RPBE on rescaled r2SCAN geometries gives the B-H interstitial pair in hexagonal Ru (ruthenium) (P63/mmc, No. 194) (supercell: 96 sites, separation: 4.70 Å, shared host neighbors: none, Ru neighbors: 6 for B, 6 for H) (remark: not checked against measurements) a binding energy of the complex (positive if association is favoured) of -0.010 eV.